MS2 predicts that Lu3NbO7 [Cmmm] (remark: doubtful: it includes the strain energy of another functional's geometry) has a heat of formation of -3.3 eV atom⁻¹.

PBE predicts that CoPd [P3m1] (in the ferromagnetic phase) has an a-axis lattice constant of 2.683 Å, a lattice constant c of 17.20 Å, a volumetric mass density of 10.25 g/cm3 and a mean nearest-neighbor separation of 2.574 Å.

PBEsol gives HgSeTe₂Zn₂ [Imm2] a volume per atom of 28 Å^3/atom.

PBEsol gives TiCuAl [P3m1] a heat of formation of -0.1 eV atom⁻¹.